Simulation summary

Q: What does r2SCAN on HSE06 geometries give for the Si-Si pair (Si_Al–Si_Al) in sapphire (alumina) (charge +1, spin 1/2, about C1 symmetry, nucleus: Si with 6 O at 1.70 to 1.89 Å, part of the defect, 3.77 Å from the atom with the most spin) (remark: this charge is never the stable one; the isotropic part lacks core polarization)?
A: The isotropic ²⁹Si hyperfine coupling a is -32.7 MHz and the axial ²⁹Si hyperfine coupling b (A∥ = a + 2b) is -1.23 MHz.

Q: What does HSE06 on r2SCAN geometries give for an In atom (neighbours O at 2.11, 2.11, 2.19 and 2.29 Å; nearest metal Zn at 3.28 Å; 2.32 Å from the defect) with the most spin in its sphere at an O vacancy holding one H (charge 0; as H on metal; the missing O was bonded to 3 In; nearest metals In at 2.1 Å, In at 2.2 Å, In at 2.3 Å, Ga at 3.0 Å and Zn at 3.4 Å) in amorphous oxide with a metal composition of In:Ga:Zn = 4:2:3 (remark: a learned potential made the glass; it may ionize in a larger cell; this form is never the stable one in HSE06)?
A: The net s spin on the atom (in its PAW sphere) is 0.214 electrons, the net p spin on the atom (in its PAW sphere) is 0.047 electrons and the net d spin on the atom (in its PAW sphere) is 0.003 electrons.

Task: estimate the r2SCAN result for an In atom (bonded to 5 O and 1 H; to 6 O without the defect; 1.95 Å from the defect) at an O vacancy holding two H (charge 0; as two H on metals; the missing O was bonded to 3 In and 1 Ga; nearest metals Ga at 2.1 Å, In at 2.2 Å, In at 2.2 Å, In at 2.3 Å and In at 3.6 Å) in amorphous In-Ga oxide (In:Ga = 3:1) (remark: not checked against measurements; a learned potential made the glass; with the core hole its sign may differ).
Answer: initial-state In 1s binding-energy shift (relative to its element's mean in the defect-free film) -0.10 eV and initial-state In 1s binding-energy shift (relative to the same atom without the defect) -0.06 eV

Task: estimate the r2SCAN on r2SCAN+rVV10 geometries result for an S atom (in O2S; bonded to 2 O) of reacted SO2 (inserted into a surface Si-Si bond) on OH/H-terminated Si(100)-(2×1) (one of each per dimer, all OH on the same side of the dimer row) (adsorbed at an areal density of 0.85/nm²) (remark: the surface is metastable, as it has a lower form; other products may be lower).
Answer: Bader charge of S (ground state) 1.16 e

Q: What does r2SCAN+rVV10 give for an adsorbed Ge monomer on ML 1T-SnS2 (remark: not checked against measurements; may depend on the cell and k-mesh)?
A: The adsorption energy from the free atom (negative if bound) is -2.400 eV.

Task: estimate the PBE0-D3(BJ)/SMD//B3LYP-D4 result for SiF3–OSiH3 + H3O⁺(aq) (Si–O acid hydrolysis, SiO2 cluster model) (1 additional explicit water molecule(s), etchant 1 mol/L, associative pathway) (remark: this method missed its lab check; a structure keeps a stray imaginary mode; with so few waters the separated reactants lie too high, so the etchant seems too reactive).
Answer: Gibbs energy of the second intermediate relative to the separated reactants (adduct, 25 °C) 82.7 kJ/mol

Q: What does r2SCAN+rVV10 with HSE06 band edges give for an interstitial Pt atom (Pt_i) in ordered Mg0.75Cd0.25Te (P-43m) (ordered phase of the alloy) (remark: a lower state may be missing; spin-orbit coupling matters here, and is left out; less sure for a partly filled d or f shell; the host's gap may be too narrow)?
A: The transition level above valence band (+1/0) is 0.72 eV and the transition level below conduction band (+1/0) is 2.03 eV.

Q: What does r2SCAN-D4//ωB97X-D3(BJ) give for the complex between the products SiCl(OCH3)2(CH2CH2CH3) and Si(OCH3)(OSiH3)3 of the gas-phase reaction of Si(OCH3)3(CH2CH2CH3) with SiCl(OSiH3)3 (singlet; second reactant: a molecular model of a chloride; surface modeled: silica) (remark: not checked against measurements)?
A: The enthalpy at 298 K relative to the separated reactants is -43.9 kJ/mol.

Task: estimate the G0W0@ωB97X-D3(BJ)//ωB97X-D3(BJ) result for gaseous MnBr(CO)3 (name: bromotricarbonylmanganese) (remark: not checked against measurements).
Answer: binding energy of occupied level 1 (counted from the highest, with levels of like energy grouped) 9.4 eV, binding energy of occupied level 2 (counted from the highest, with levels of like energy grouped) 10.6 eV, binding energy of occupied level 3 (counted from the highest, with levels of like energy grouped) 11.8 eV, binding energy of occupied level 4 (counted from the highest, with levels of like energy grouped) 15.3 eV, binding energy of occupied level 5 (counted from the highest, with levels of like energy grouped) 16.4 eV and binding energy of occupied level 6 (counted from the highest, with levels of like energy grouped) 16.8 eV

Task: estimate the r2SCAN+rVV10//rev-vdW-DF2 result for B-precovered Mo(110) (23.2 B per nm²) with adsorbed MoO2F2 (1.12 nm² surface supercell) (remark: the same calculation in rev-vdW-DF2 missed its lab check on clean surfaces; it may split as it lands).
Answer: change in adsorption energy from the clean surface (positive if weaker) 2.56 eV

Task: estimate the r2SCAN+rVV10//rev-vdW-DF2 result for CH3O on EtCp-precovered Rh(111) (1.9 EtCp/nm²) (1.57 nm² surface supercell) (remark: the same calculation in rev-vdW-DF2 missed its lab check on clean surfaces; the slab's lower magnetic state isn't used; the clean surface's cell may differ in width).
Answer: change in adsorption energy from the clean surface (positive if weaker) 0.16 eV

Task: estimate the r2SCAN molecular dynamics result for the tungsten recoil atom in WSe2 (tungsten diselenide) (2H stacking, 6 Se nearest neighbours, 0 K, 150-atom cell with r2SCAN+rVV10 lattice parameters, initial velocity roughly 3° from [-1010], at 38° to a bond, line of flight passing 1.6 Å from the W atom 2.9 Å ahead, individual trajectory for a 42.8 eV recoil).
Answer: number of vacant Se sites left 0.00, number of vacant W sites left 1, number of atoms left out of place (interstitial, shifted or on another element's site) 2, number of atoms that took a like atom's site 0.00 and final distance of the struck atom from its site 3.2 Å

Task: estimate the HSE06 result for Fe on Ge's site in diamond-cubic Ge (Fd-3m) (in its lowest form at each charge) (remark: the spin is unsure).
Answer: transition level above the valence band top at a hydrostatic volume change of -1.5% (-1/-2) 0.502 eV, transition level above the valence band top at a hydrostatic volume change of +1.5% (-1/-2) 0.466 eV, transition level above the valence band top at -2% biaxial strain in the (001) plane in the most favourable orientation (-1/-2) 0.392 eV, transition level above the valence band top at +2% biaxial strain in the (001) plane in the most favourable orientation (-1/-2) 0.257 eV, transition level above the valence band top at -1% strain under uniaxial stress along [110] in the most favourable orientation (-1/-2) 0.419 eV and transition level above the valence band top at +1% strain under uniaxial stress along [110] in the most favourable orientation (-1/-2) 0.432 eV

Task: estimate the HSE06 result for the B-F pair (B_Si–F_O) in zircon-type hafnium silicate (most favourable atomic arrangement for each defect charge) (remark: the supercell may bias an open shell's anisotropy; not checked against measurements).
Answer: change in formation energy at a hydrostatic volume change of -1.5% (charge +1, Fermi level at the valence band top) -48 meV, change in formation energy at a hydrostatic volume change of +1.5% (charge +1, Fermi level at the valence band top) 35 meV, change in formation energy at -2% biaxial strain in the (001) plane (charge +1, Fermi level at the valence band top) -68 meV, change in formation energy at +2% biaxial strain in the (001) plane (charge +1, Fermi level at the valence band top) 24 meV, change in formation energy at -1% strain under uniaxial stress along [100] in the most favourable orientation (charge +1, Fermi level at the valence band top) -58 meV and change in formation energy at +1% strain under uniaxial stress along [100] in the most favourable orientation (charge +1, Fermi level at the valence band top) -40 meV

Q: What does LAK on r2SCAN geometries give for an O atom (bonded to 1 In and 3 Zn; 3.52 Å from the defect) at an O vacancy holding one H (charge -1; as H on metal; the missing O was bonded to 1 In and 3 Zn; nearest metals Zn at 1.9 Å, Zn at 2.0 Å, Zn at 2.1 Å, In at 2.6 Å and Zn at 3.1 Å) in amorphous oxide of In and Zn in the atomic ratio 1:5 (remark: such values missed their lab check; a learned potential made the glass; metals trap two of the electrons, and in HSE06 such forms are almost never as stable as charge +1)?
A: The quadrupole coupling C_Q of ¹⁷O is -3.02 MHz.

Task: estimate the HISS result for a threefold-coordinated As with a dangling bond, bonded to one As, one Ga and one In, near the interface of Al2O3 on the As-terminated In0.5Ga0.5As(001) surface (1.4 Å into the In0.5Ga0.5As from interface 2, the lower As-terminated (001) face of In0.5Ga0.5As against Al2O3, total charge 0, reaction: among the atoms of As• + H2S, a step that forms As-S) (remark: one path at one site in one model; a more direct path may be much lower; the start was held apart, and is no minimum; a doubtful saddle; no saddle lies above both ends; not checked against measurements).
Answer: forward barrier 0.00 eV